1. SnSSe, free-standing 2D crystal, under an in-plane biaxial strain of +1.2%: rev-vdW-DF2 calculated minimum direct energy gap 1.304 eV